Simulation summary

[r2SCAN+rVV10] Fm-3m Ag(100) on Pbca ZnSb(010) (remark: this method failed a lab check: work of separation): interfacial work of separation = 1.27 J/m²
[r2SCAN+rVV10] Fm-3m Pd(111) on P4/mmm TiAl(101): interfacial work of separation = 5.44 J/m², shortest distance across the interface = 2.56 Å, V_CPD = 0.858 eV
[r2SCAN+rVV10] Im-3m V(110) on Fm-3m Fe3Al(110): interfacial work of separation = 5.68 J/m², shortest distance across the interface = 2.45 Å, V_CPD = 0.360 eV
[r2SCAN+rVV10] film of AgAlO2(11-20) (P6_3/mmc) on RbSmSe2(10-14) (R-3m): interfacial work of separation = 0.774 J/m², shortest distance across the interface = 2.16 Å, interface dipole Δ = -0.128 eV
[r2SCAN+rVV10] film of Cs2PtCl6(100) (Fm-3m) on Bi4Ge3O12(100) (I-43d): interfacial work of separation = 0.277 J/m², shortest distance across the interface = 2.77 Å, interface dipole Δ = -1.30 eV
[r2SCAN+rVV10] F-43m AlAs(110) on Pa-3 MgTe2(110): interfacial work of separation = 0.804 J/m², shortest distance across the interface = 2.71 Å, interface dipole Δ = 0.159 eV
[r2SCAN+rVV10] film of ScPdSb(110) (F-43m) on ZnTe(110) (F-43m): interfacial work of separation = 1.54 J/m², shortest distance across the interface = 2.61 Å, interface dipole Δ = 0.225 eV
[r2SCAN+rVV10] Fm-3m PbS(110) on Aea2 Si2CN4(100): interfacial work of separation = 0.748 J/m², shortest distance across the interface = 2.14 Å, interface dipole Δ = -0.989 eV
[r2SCAN+rVV10] P63/mmc VP(10-10) on P63/mmc Ti2AlC(0001): interfacial work of separation = 3.84 J/m², shortest distance across the interface = 2.30 Å, V_CPD = 0.100 eV
[r2SCAN+rVV10] film of CoSi(110) (P2_13) on La2Zr2O7(110) (Fd-3m) (remark: this method failed a lab check: work of separation): interfacial work of separation = 1.00 J/m²
[r2SCAN+rVV10] Pm-3n Mo3Si(110) on R32 Ni3Se2(01-12): interfacial work of separation = 3.63 J/m², shortest distance across the interface = 2.39 Å, V_CPD = -0.983 eV
[r2SCAN+rVV10] film of Hf(0001) (P6_3/mmc) on Ta2B(211) (I4/mcm), lattice match 2: interfacial work of separation = 4.81 J/m², shortest distance across the interface = 2.38 Å, V_CPD = -0.00949 eV
[r2SCAN+rVV10] I4/mmm ZrH2(101) on P4/mbm Hf3Ge2(110), fit 3: interfacial work of separation = 2.58 J/m², shortest distance across the interface = 2.00 Å, V_CPD = -0.421 eV
[r2SCAN+rVV10] P63/mmc Pm(0001) on I4/mmm Pr2O2Te(101) (remark: this method failed a lab check: work of separation): interfacial work of separation = 1.52 J/m²
[r2SCAN+rVV10] Ni(111) on a Si-terminated X1 oxyorthosilicate-structured La2SiO5(010) substrate (remark: this method failed a lab check: a work of adhesion's change between two substrates): interfacial work of separation = 1.09 J/m², Wad (capped at 2γ_metal) = 1.09 J/m², contact angle θ = 124 deg
[r2SCAN+rVV10] film of CaPdF6(01-12) (R-3) on Ca2SiO4(010) (Pnma): interfacial work of separation = 1.21 J/m², shortest distance across the interface = 2.23 Å, interface dipole Δ = 1.00 eV